formula; space group; functional; remark; energy relative to the composition-weighted average of Y₂O₃ and Ti₂O₃ in their R-3c forms [meV/atom]
Y₃TiO₆; No. 146; DFT (PBEsol); doubtful: it includes the strain energy of another functional's geometry; 77.95